compound, symmetry, system, method, remark, "equilibrium Ea for interstitial diffusion from the ground-state site, Mo-rich [eV]", "equilibrium Ea for interstitial diffusion from the ground-state site, C-rich [eV]"
Mo₂C, "Pbcn, No. 60", "Pt solute, element-rich limits at μi = μi(pure element) or where a vacancy formation energy reaches zero, other compounds neglected", RPBE on r²SCAN geometries, "not checked against measurements; a lower, disordered structure isn't counted; this route is in doubt", 4.75, 5.02